Formula & System & Functional & Remark & Result \\
\hline
reaction Ni(dmap)* + H* → Ni* + Hdmap* on Ni/Si-terminated NiSi(111) & Hdmap: 1-dimethylamino-2-propanol, dmap: 1-dimethylamino-2-propoxide & rev-vdW-DF2 & the saddle is only one stage's, and another may be higher; a much lower path may exist; DFT didn't follow the whole path & Ni-N distance in the transition state (breaking bond) 2.05 Å; O-H distance in the transition state (forming bond) 1.35 Å; magnitude of the transition state's imaginary frequency (rigid slab) 1225 cm-1; net Bader charge on the adsorbate in the transition state -0.48 e; zero-point correction to the forward barrier -0.09 eV \\
step Ni(CH$_3$CH(CH$_3$)NC(CH$_3$)NC(CH$_3$)CH$_3$)* → Ni* + CH$_3$CH(CH$_3$)NC(CH$_3$)NC(CH$_3$)CH$_3$* on the Al/Ni-terminated NiAl(110) surface & - & rev-vdW-DF2 & - & Ni-N distance in the transition state (breaking bond) 2.52 Å; magnitude of the transition state's imaginary frequency (rigid slab) 76 cm-1; net Bader charge on the adsorbate in the transition state -1.91 e; zero-point correction to the forward barrier -0.03 eV \\
reaction Ni(Me-amd)* + H* → Ni* + HMe-amd* on Ni(111) & HMe-amd: N,N'-dimethylacetamidine, Me-amd: N,N'-dimethylacetamidinate & rev-vdW-DF2 & - & Ni-N distance in the transition state (breaking bond) 3.16 Å; N-H distance in the transition state (forming bond) 1.40 Å; magnitude of the transition state's imaginary frequency (rigid slab) 1137 cm-1; net Bader charge on the adsorbate in the transition state -0.24 e; zero-point correction to the forward barrier -0.08 eV \\
reaction Ni(CH3CH(CH3)NC(CH3)NC(CH3)CH3)(iPr-amd)* → Ni(iPr-amd)* + CH3CH(CH3)NC(CH3)NC(CH3)CH3* on Ni-terminated δ-Ni2Si(100) (axes b < a < c) & iPr-amd: N,N'-diisopropylacetamidinate & rev-vdW-DF2 & - & Ni-N distance in the transition state (breaking bond) 2.20 Å; magnitude of the transition state's imaginary frequency (rigid slab) 43 cm-1; net Bader charge on the adsorbate in the transition state -0.63 e; zero-point correction to the forward barrier -0.02 eV \\